1. amorphous 1:3:6 indium-gallium-zinc oxide, Zn atom (neighbours O at 1.85, 1.90 and 1.91 Å; nearest metal Zn at 2.97 Å; 2.32 Å from the defect) at an O vacancy (charge +2; the missing O was bonded to 1 In, 2 Ga and 1 Zn; nearest metals Zn at 2.3 Å, In at 2.6 Å, Ga at 2.8 Å, Ga at 2.9 Å and Ga at 3.1 Å): HSE06 on r2SCAN geometries (remark: such values missed their lab check; a learned potential made the glass) ⁶⁷Zn quadrupole coupling constant (C_Q) 58.2 MHz, quadrupole asymmetry parameter η 0.15